Li2RuBr6 (space group R-3) by r2SCAN+rVV10 → mean atomic volume 24.5 A^3/atom
stannite Cu2HgSiTe4 (space group I-42m), +3% biaxial strain in the (110) plane by LDA → mean atomic volume 28.0 A^3/atom